crystal  system  theory  remark  infrared intensity per cell for polarization perpendicular to the surface [km/mol]
α-cristobalite SiO2(101) with 4.9 single silanols per nm²  band of the antisymmetric C-H stretch of CH3 bonded to N (2 modes per cell) at the reacting site after the step O-HfCl3* + Me2NNH2 → O-HfCl2(NHNMe2)* + HCl (earlier: HfCl4 binds at O-H and loses Cl as HCl), 1.6 nm² cell  rev-vdW-DF2  not checked against measurements; the product may have lower forms  2.4